Calculated properties

When the (100) surface of FeCoNi [I4mm] (4.9 Å film) is calculated with GGA-PBEsol, the work function Φ is 4.55 eV.
When monoclinic Ag6 Au1 In4 Ni1 [Cm] is calculated with r²SCAN, the computed energy gap is 0.00 eV.